crystal; space group; case; theory; calculated band-gap energy [eV]
(11-20) C4 Pb1 Si3 surface; No. 156; 8.1 Å film; HSEsol; 0.8